First-principles data

With rev-vdW-DF2, we obtain for Mn at the coincidence interface of Rh(111) with two sheets of graphene (one solute atom per 0.81 nm², matched at 13:16 surface cells, rotated by 13.9°, graphene strained by -1.6% and -1.6%) (remark: the same calculation in r2SCAN missed its lab check; an idealized interface, with no sites tried inside the graphene) an effect of solute on work of separation, per solute atom, Rice-Wang (positive = cohesion-enhancing, negative = embrittling), Rh-side fracture surface carrying the solute of 0.17 eV.

With r2SCAN+rVV10, we obtain for a C atom (in C6MoO5; bonded to O and Mo; one of 5 alike) of reacted Mo(CO)6 (split into C6MoO5 (on Al) and O (on Al)) on bare Al(111) (coverage 0.91 per nm²) (remark: other products may be lower) an interatomic distance between bonded C and O atoms of 1.15 angstrom, an interatomic distance between bonded C and Mo atoms of 2.04 angstrom and a z − z(top heavy atom of the adsorbate-free surface) of 3.3 angstrom.

Calculations on the gas-phase dissociation Ru(acac)2(cod)⁺ → Ru(acac)2 + cod⁺ (acac: acetylacetonato, cod: 1,5-cyclooctadiene) with ωB97M-V//ωB97X-D3(BJ) (remark: not checked against measurements) yield an energy change on dissociation at 0 K of 4.37 eV.

With LAK on r2SCAN geometries, we obtain for a Zn atom (neighbours O at 1.89, 2.00, 2.02 and 2.03 Å; nearest metal Zn at 2.76 Å; 5.36 Å from the defect) at an O vacancy holding one H (charge 0; as H on metal; the missing O was bonded to 2 In and 2 Zn; nearest metals In at 1.9 Å, Zn at 2.2 Å, In at 2.3 Å, Zn at 2.3 Å and In at 3.3 Å) in amorphous In-Ga-Zn oxide (In:Ga:Zn = 4:2:3) (remark: a learned potential made the glass; this form is never the stable one in HSE06) a s contribution to the local spin moment in the PAW sphere of 0.001 electrons, a p-projected spin density integrated over the atomic PAW sphere of 0.001 electrons and a d-projected spin population within the atomic PAW sphere of 0.002 electrons.

Calculations on Zn<sub>2</sub>SnO<sub>4</sub> (P<sub>4122</sub>) with 6.25% W substitution for Zn (1.5×10²¹ cm⁻³) (dopants: neutral and periodic, site neighbors: 6 O, lattice: undoped r2SCAN, site symmetry: 2, SOC: off) with LAK on r2SCAN geometries (remark: not checked against measurements; one dopant per cell can't show mixed charge states) yield a n/N<sub>D</sub> of 1.

Calculations on Re replacing Mo at a ⟨100⟩ dislocation of edge character in Mo (space group Im-3m) (b = ⟨100⟩, ξ ∥ ⟨011⟩, (011) glide plane, defect repeated periodically every 8.9 Å along the line) with RPBE on PBEsol geometries (remark: the same calculation in r2SCAN missed its lab check in other metals) yield a binding energy to the dislocation (positive = attractive) of 0.47 eV.

Calculations on a C atom (bonded to 3 H and C) of intact adsorbed EtSH on hydroxylated monoclinic HfO2(-111), with 2.3 terminal OH, 2.3 bridging OH and 2.3 H2O per nm² (coverage 0.76 per nm²) with r2SCAN ΔSCF on r2SCAN+rVV10 geometries (remark: its lab check passed, but had no case like this) yield a C 1s core-level binding energy (CLBE, from the surface's pre-adsorption vacuum level, aligned to one measured peak) of 290.12 eV.

With rev-vdW-DF2//r2SCAN+rVV10, we obtain for the etch step CF4(g) → CF3 (on 2 Ru) + F (on 1 Al and 1 Ru) (CF4 breaking its C-F bond) on bare RuAl(110) (1.00 nm² cell) (remark: not checked against measurements; its electronic state is in doubt; r2SCAN+rVV10's magnetism here may be an artefact) an activation energy from the adsorbed state of 1.37 eV, a transition-state energy relative to the separated reactants of 1.23 eV, a reverse barrier of 2.42 eV and an overall barrier height, max(E<sub>j</sub> − E<sub>i</sub>) for state j after state i of 1.37 eV.

With PBEsol + Kubo-Greenwood, we obtain for Si randomly substituted for Al in IrAl intermetallic (space group Pm-3m) (12% of Al sites, equivalent to 6.1 per 100 total lattice sites, no thermal vibrations, isotropic average) (remark: the extrapolation to zero broadening is over 20% unsure; unreliable and perhaps mostly an artifact, as the method gives even the perfect crystal a sizable resistivity; a cell changed shape, which a film might not allow) a residual resistivity ρ<sub>0</sub> of 4.5 μΩ·cm and a residual resistivity per unit defect concentration of 0.73 μΩ cm per % of sites.

Calculations on the aqueous reaction Si(NH<sub>2</sub>)<sub>2</sub>F-NHSiH<sub>3</sub> + HF<sub>2</sub>⁻ (Si–N scission, SiN_x cluster model) (6 added explicit waters, c(etchant) = 1 mol/L, along the associative path) with ωB97M-V/C-PCM//B3LYP-D4 (remark: this method missed its lab check; probably overstates the barrier, as another protonated group would leave first; another path, with a much lower barrier, may be taken instead; ωB97M-V's Si-N barriers are far below those from measured etch rates) yield an activation free energy at 25 °C (largest rise from the reactants or any earlier minimum, on or off the pathway) of 63.9 kJ mol⁻¹ and a common logarithm of the transition-state theory (TST) rate per bond per second in 1 molar etchant at 25 °C of 1.6.

With optB88-vdW//rev-vdW-DF2, we obtain for the dissociation of adsorbed HI into adsorbed H and I on Ir(111) with 2.9 preadsorbed PF<sub>3</sub> per nm² (supercell area of 1.03 nm²) (remark: the same calculation in rev-vdW-DF2 missed its lab check on clean surfaces' barriers; any barrier to entering the layer is left out; the saddle is mainly another motion than the bond's breaking) a TS energy vs. gas-phase reactant of -0.68 eV.

With r²SCAN, we obtain for an O atom (bonded to 1 In, 2 Ga and 1 Zn at 1.84 to 2.19 Å) in non-crystalline In–Ga–Zn oxide with [In]:[Ga]:[Zn] = 1:3:6 (melt-quench model no. 6, without defects) (remark: such values missed their lab check; a learned potential made the glass) a C_Q (e²qQ/h) of ¹⁷O of 2.78 MHz and an electric-field-gradient (EFG) asymmetry η of 0.72.

Calculations on γ-InSe:Zn (R3m) with 6.25% of In replaced by Zn (1.1 × 10^21 cm^-3) (bulk, neutral dopants in a periodic supercell, site with 3 Se and 1 In neighbors below the layer midplane (along z), pristine r2SCAN+rVV10 lattice constants, 3m site symmetry, SOC neglected) with TASK on r2SCAN+rVV10 geometries (remark: the same calculation in HSE06 missed its lab check; another form is close in energy, and other methods may prefer it; the mass is rough, as the band is strongly mixed) yield an optical effective mass of holes m*<sub>opt</sub> of 0.677 m_e and an ω<sub>p</sub> (unscreened) of 1.47 eV.

With PBE0-D3(BJ)//ωB97X-D3(BJ), we obtain for the gas-phase dissociative electron attachment e⁻ + Ni(Me-amd)2 → Ni(Me-amd)⁻ (rearranged) + Me-amd (Me-amd: N,N'-dimethylacetamidinato) (remark: not checked against measurements; lacks the spin-orbit correction) a thermochemical threshold at 0 K of 3.08 eV.

Calculations on an As vacancy with added NH near the interface of Al2O3 on cation-terminated In0.5Ga0.5As(001) (2.0 Å beneath interface 1 in In<sub>0.5</sub>Ga<sub>0.5</sub>As, upper cation-terminated (001) In<sub>0.5</sub>Ga<sub>0.5</sub>As–Al<sub>2</sub>O<sub>3</sub> interface) with HISS (remark: one site in one model; includes a wider rearrangement of the stack; not checked against measurements) yield a passivation reaction energy (exothermic negative), exchanging atoms with N<sub>2</sub> and H<sub>2</sub> gas molecules, Fermi level at mid-gap of In<sub>0.5</sub>Ga<sub>0.5</sub>As of -1.40 eV and a passivation reaction energy (negative if exothermic) from NH3, releasing H2 (Fermi level at mid-gap of In0.5Ga0.5As) of -0.17 eV.

With LC-ωPBE-D3(BJ)/SMD//B3LYP-D4, we obtain for the breaking of the silicon-silicon bond in SiH(SiH<sub>3</sub>)<sub>2</sub>-SiH<sub>3</sub> (a molecular model of silicon) by the F⁻ ion in water (+1 explicit H2O, [etchant] = 1 M, associative route) (remark: this method missed its lab check; no saddle was found, so a constrained structure stands in for it; with so few waters the separated reactants lie too high, so the etchant seems too reactive) a G<sub>rel</sub> of the 1st TS (forming Si–F bond, 25 °C, zero at separated reactants) of 32.9 kJ mol⁻¹.

Calculations on the reaction AlH(CH3)2* → AlH(CH3)* + CH3* on Al-terminated Al3Ti(110) precovered with 6.4 I per nm² (1.4 nm² cell) with rev-vdW-DF2 (remark: this method missed its lab check on clean surfaces' barriers; the layer has a lower arrangement that the search missed; the surface itself rearranges; counts from the reactant's rearranged layer; it binds differently on the clean surface; the clean surface's value is doubtful) yield a change in apparent activation energy relative to the clean surface, both measured from the gas phase of 1.06 eV.

With ωB97M-V/C-PCM//B3LYP-D4, we obtain for aqueous Mo-O scission with H<sub>3</sub>PO<sub>4</sub> as the etching species (MoO<sub>2</sub>(OH)-OMoO<sub>2</sub>OH cluster for MoO<sub>3</sub>) (2 additional explicit water molecules, 1 M etchant, pathway in which the metal first binds the incoming group) (remark: this method missed its lab check; includes the metal's uptake of water; the metal may hold too few waters; forms with a further bridge, which can be much lower, were left out) a Gibbs free energy of the product complex relative to the separated reactants at 25 °C of -24.3 kJ mol⁻¹.

Calculations on a Ga atom (with a share of the trapped electrons; neighbours O at 1.89, 1.94 and 2.01 Å; nearest metal Ga at 2.56 Å; 1.5 Å from the defect) at an O vacancy holding one H (charge -1; as H on metal; the missing O was bonded to 3 Ga and 1 Zn; nearest metals Ga at 1.5 Å, Ga at 1.8 Å, Zn at 2.2 Å, Ga at 2.4 Å and Zn at 3.4 Å) in amorphous In-Ga-Zn oxide (In:Ga:Zn = 1:4:1) with r2SCAN ΔSCF (remark: not checked against measurements; a learned potential made the glass; it may ionize in a larger cell; metals trap two of the electrons, and in HSE06 such forms are almost never as stable as charge +1; without the cell's charged background, about 0.2 eV higher per unit of positive charge) yield a Ga 2p core-level binding energy shift relative to the Ga average in the defect-free film of -0.77 eV.

Calculations on an O atom (bonded to 1 In, 2 Ga and 1 Zn; to 1 In and 2 Ga without the defect; 3.30 Å from the defect) at an O vacancy (charge +2; the missing O was bonded to 1 In and 2 Ga; nearest metals Ga at 2.4 Å, In at 2.5 Å, Ga at 2.5 Å, Zn at 2.9 Å and Zn at 3.3 Å) in non-crystalline In–Ga–Zn oxide with [In]:[Ga]:[Zn] = 1:3:2 with HSE06 on r2SCAN geometries (remark: such values missed their lab check; a learned potential made the glass) yield a C_Q (e²qQ/h) of ¹⁷O of -3.07 MHz.

Calculations on the reaction NH3(g) → NH2* + H* (dissociative adsorption; NH2 goes to the In atom and H to the N atom) at two bonded surface atoms (bare In and bare N) on clean InN(11-20) (1.40 nm² cell) with transition-state theory on HSE06-D3(BJ)//r2SCAN+rVV10 (remark: r2SCAN+rVV10 missed its lab check on barriers) yield a log10 of the reaction rate per free site in s⁻¹ from the gas at 1 Torr and 550 °C of 4.7, a log10 of the reaction rate per free site in s⁻¹ from the gas at 1 Torr and 700 °C of 4.4, a log10 k (s⁻¹) for barrier crossing from the adsorbed state, 400 °C of 5.1, a log10 k (s⁻¹) for barrier crossing from the adsorbed state, 550 °C of 6.6 and a log10 k (s⁻¹) for barrier crossing from the adsorbed state, 700 °C of 7.7.

Calculations on F on O's site next to Ga on Hf's site in HfZrO4 (space group Pc) (polar orthorhombic phase, Hf and Zr in alternate (001) planes, charge +1, spin 1/2, on the O site with 2 Hf and 1 Zr at a mean 2.11 Å, about C1 symmetry, nucleus: O with 1 Hf at 2.05 Å and 2 Zr at 2.05 to 2.17 Å, 2.76 Å from the atom with the most spin) with DD-PBE0 on HSE06 geometries (remark: a lower, rearranged state exists) yield an isotropic ¹⁷O hyperfine constant A<sub>iso</sub> of -7.31 MHz, a ¹⁷O dipolar hyperfine coupling T (A∥ = a<sub>iso</sub> + 2T) of -6.09 MHz, a C<sub>Q</sub>(¹⁷O) of -1.45 MHz and a net spin within the atom's Voronoi cell of 0.033 electrons.

Calculations on a Zn atom (bonded to 4 O; 3.95 Å from the defect) at interstitial H (charge -1; as H on metal; nearest metals Zn at 1.7 Å, Zn at 1.8 Å, Zn at 2.7 Å, Zn at 3.0 Å and Zn at 3.3 Å) in amorphous Ga-Zn oxide (Ga:Zn = 1:2) with HSE06 on r2SCAN geometries (remark: such values missed their lab check; a learned potential made the glass; usually not the lowest form at this charge; includes a lasting rearrangement of the glass) yield a ⁶⁷Zn C_Q of -39.1 MHz.

Calculations on one impact of a neutral 50 eV Ar atom on bare TiN(100) surface (incident at 30° from the normal, on a line that passes 0.06 Å from N at the top and 1.98 Å from Ti 0.2 Å below the top, slab at 0 K, depths below the host's highest atom, negative above it) with r2SCAN molecular dynamics (remark: one trajectory, not a mean) yield an E<sub>kin</sub>,proj(t = 0.8 fs) of 50.03 eV, an E<sub>kin</sub>,proj(t = 5 fs) of 49.99 eV, an E<sub>kin</sub>,proj(t = 9.2 fs) of 49.93 eV, an E<sub>kin</sub>,proj(t = 13.4 fs) of 49.47 eV, an E<sub>kin</sub>,proj(t = 17.6 fs) of 46.54 eV and an E<sub>kin</sub>,proj(t = 22.1 fs) of 36.40 eV.